First-principles data

## Zn<sub>3</sub>Au<sub>2</sub>Ni (P4/mmm)
PBEsol results
incompressibility: 151 GPa

## ZnCd<sub>4</sub>Se<sub>5</sub> (I-4m2)
PET-OMAD-S (machine-learned potential) results
incompressibility: 53 GPa